Simulation summary

HSE06 ΔSCF on r2SCAN+rVV10 geometries run on hydroxylated α-quartz SiO2(0001) (9.7 geminal OH/nm²), surface O atom (bonded to H and Si, and to B of the adsorbate; donating an H bond to O; 0.2 Å below the adsorbate-free surface's top heavy atom) beside intact adsorbed BH3, 0.70 nm⁻² coverage (remark: its lab check passed, but had no case like this) finished: core-level O 1s binding energy (from the vacuum level of the adsorbate-free surface, calibrated to one measured line) = 539.17 eV, core-level O 1s binding-energy shift (relative to the substrate's own line) = 1.19 eV
PBEsol ΔSCF on r2SCAN+rVV10 geometries run on hydroxylated monoclinic HfO2(-111), with 2.3 terminal OH, 2.3 bridging OH and 2.3 H2O per nm², O atom (bonded to Mo) of intact adsorbed MoO2Cl2, coverage 0.76 per nm² (remark: its lab check passed, but had no case like this; a bond of the surface opens) finished: core-level O 1s binding energy (from the vacuum level of the adsorbate-free surface, calibrated to one measured line) = 535.97 eV, core-level O 1s binding-energy shift (relative to the substrate's own line) = 1.09 eV